Calculated properties

We ran harmonic transition-state theory on RPBE//rev-vdW-DF2 on the reaction CH2C(O)CHC(CH2)O* → CH2C(O)CHC(CH)O* + H* on Ru(0001) precovered with 3.9 O per nm² (1.02 nm² cell) (remark: the layer rearranges into a higher form than its reference, and a lower one may exist) and found that its log10 of the forward rate constant in s⁻¹ (200 °C) is -0.3, its log10 of the forward rate constant in s⁻¹ (300 °C) is 2.1, its log10 of the forward rate constant in s⁻¹ (400 °C) is 3.8 and its log10 of the backward rate constant in s⁻¹ (300 °C, per site at unit coverages) is 10.9.